DFT results

transition-state theory on r2SCAN+rVV10 predicts that the reaction Si-C + H2S → Si-SH + H-C of one molecule with one Si-C bond in H-free amorphous silicon oxycarbide with 9 at.% C (Si42C10O64 model) (Si–C 1.88 Å, one bond taken as typical, target Si linked to 2 O and 2 C, outgoing C linked to 4 Si at 87°/109°/139° to the bond) (remark: not checked against measurements; the glass is a bond-switching model; no tunnelling or back reaction) has a log₁₀ A (pre-exponential factor A in s⁻¹, with zero-point correction, 25 °C) of 12.1, a log10(k/s⁻¹) at 400 °C, with the molecule already next to the bond of -5.8, a log10 of the rate in s⁻¹, normalized per bond, at the equilibrium gas loading for 1 bar and 400 °C of -9.1, a log₁₀ A (pre-exponential factor A in s⁻¹, with zero-point correction, 400 °C) of 11.4, a log10(k/s⁻¹) at 900 °C, with the molecule already next to the bond of 1.3 and a log10 of the rate in s⁻¹, normalized per bond, at the equilibrium gas loading for 1 bar and 900 °C of -3.0. TASK predicts that a P vacancy near the interface of pseudomorphic In0.5Ga0.5P on GaAs(001) (3.5 Å into the In0.5Ga0.5P from interface 1, at a site bonded to 2 Ga + 2 In) (remark: one site in one model; includes a wider rearrangement of the stack; not converged with the cell's size; the same calculation in HSE06 missed its lab check) has an effective correlation energy U for defect charge q = -2 of 0.00 eV. LAK ΔSCF on r2SCAN geometries predicts that an added N atom (bonded to 1 Ti at 1.84 Å and 3 Hf at 2.18 to 2.63 Å; 2.1 Å into the monoclinic HfO2(010) from the electrode's outer plane) at N on O's site (2.1 Å into the monoclinic HfO2(010) from the electrode's outer plane) in a stack of monoclinic HfO2(010) slab contacted on both sides by TiN(001), with a surplus of 3.7 O atoms nm⁻² (remark: atoms' shifts narrowly missed their lab check; one small model of the interface) has a N 1s XPS peak position in binding energy (EF = 0, calibrated to one measured peak) of 395.77 eV and a shift in the nitrogen 1s binding energy from its average in the interior of the electrode in the structure without the defect of -1.33 eV. HSE06 on r2SCAN+rVV10 geometries predicts that polar orthorhombic (Pca21) HfO2 with Lu on 6.25% of the cation sites and compensating vacancies on 1.56% of the O sites ((111) film at +2% biaxial strain, one quasi-random Hf30Lu2O63 cell, uniform polarization reversal with the polar and spacer layers swapping roles) (remark: not checked against measurements; may be too low, as this method's own top may lie elsewhere; another path to the same state is lower) has a polarization switching barrier of 42.2 meV per formula unit.